First-principles data

cubic Y2O3 (Ia-3), Al_Y–H_i complex, charge 0, spin 1/2, on the Y site with 6 O at a mean 2.28 Å, about C1 symmetry, nucleus: O with 4 Y at 2.24 to 2.30 Å and 1 H at 2.45 Å, 2.45 Å from the atom with the most spin by DD-PBE0 on HSE06 geometries (remark: this charge is never the stable one) → ¹⁷O Fermi contact term -8.82 MHz, anisotropic ¹⁷O hyperfine coupling constant b (A∥ = a + 2b) -5.19 MHz, e²qQ/h for ¹⁷O 1.01 MHz, Voronoi atomic spin population ρ 0.028 electrons
Mo(PF3)5 adsorbed on Mo/Si-terminated tetragonal MoSi2(110) by RPBE//rev-vdW-DF2 (remark: the same calculation in rev-vdW-DF2 missed its lab check) → reaction energy to form it from solid molybdenum and gaseous HF, PH3 and H2 -5.49 eV
amorphous In-Zn oxide (In:Zn = 2:1), O atom (bonded to 1 In and 2 Zn; to 1 In and 3 Zn without the defect; 2.99 Å from the defect) at two interstitial H from a split H2 (charge 0; as one H on metal and a hydroxyl; the metals nearest to either H are Zn at 1.6 Å, Zn at 1.7 Å, In at 2.6 Å, Zn at 2.6 Å and In at 2.6 Å) by HSE06 on r²SCAN geometries (remark: such values missed their lab check; a learned potential made the glass) → ¹⁷O quadrupolar coupling constant C_Q 4.22 MHz
c-BP, C_i defect, electrically neutral by DFT-r2SCAN → smallest eigenvalue of the on-site force-constant matrix of C 3.2 eV/Å², on-site force constant of C along the intermediate principal axis 43.7 eV/Å², maximum principal value of the onsite force-constant tensor Φ_ii of the carbon atom 48.2 eV/Å²
Si0.5Ge0.5(100)-(2×1):Cl surface with one Cl bonded to each dimer atom, one impact of a neutral 50 eV Ar atom, θ_i = 0°, b = 1.58 Å from Cl at +1.9 Å and 1.82 Å from Si at −2.5 Å relative to the top, T_slab = 0 K by r²SCAN molecular dynamics (remark: one trajectory, not a mean) → projectile–Cl distance of closest approach 1.82 angstrom, projectile–Ge distance of closest approach 1.49 angstrom, projectile–Si distance of closest approach 1.89 angstrom, highest single-atom silicon recoil energy in the target 5.37 eV, highest single-atom germanium recoil energy in the target 15.08 eV, highest single-atom chlorine recoil energy in the target 4.95 eV
Al(dmap)(CH3)2 adsorbed on Al-terminated θ-CuAl2(001) precovered with 3.3 dmap per nm², 1.83 nm² cell, dmap: 1-dimethylamino-2-propoxide by optB88-vdW//rev-vdW-DF2 (remark: the same calculation in rev-vdW-DF2 missed its lab check on clean surfaces; it binds differently on the clean surface) → adsorption energy difference from the bare surface (positive if weaker) 0.92 eV
amorphous HfO2 on amorphous SiO2, Hf atom (bonded to 6 O at 1.98 to 2.20 Å; 3.7 Å from the defect's centre; 3.5 Å into the amorphous HfO2 from the interface) at interstitial H (charge +1; 4.0 Å into the amorphous HfO2 from the interface) in a stack by r²SCAN ΔSCF on HSE06 geometries (remark: atoms' shifts narrowly missed their lab check; one small model of the interface; includes a wider rearrangement of the stack; the frozen core made Hf's shifts 21% too large in test molecules) → Hf 4f core-level shift with respect to the mean binding energy in the interior of a-HfO2 without the defect 0.14 eV
a single Cu adatom on Al(111) with W in a quarter of its top layer by DFT-PBEsol (remark: not checked against measurements; may be too low, as the atom has already sunk at this saddle; the adatom is metastable, as it's lower once it enters or rearranges the surface; the added element's arrangement is assumed) → E_exch, barrier for swapping with a top-layer atom 0.065 eV